Calculated properties

ZnFe2(AsO3)2(OH)2 [C2/m] by r²SCAN+U => enthalpy of formation -1.38 eV/atom
zinc blende AlN by DFT (r2SCAN) => enthalpy of formation -1.61 eV/atom; vs measured: AlN (wurtzite, P63mc): formation enthalpy -318.4 kJ/mol (300 K)
SrTiN2 [P4/nmm] by revTPSS => enthalpy of formation -1.43 eV/atom
Hf2SbN2 [Fddd] by DFT (r2SCAN) => enthalpy of formation -1.44 eV/atom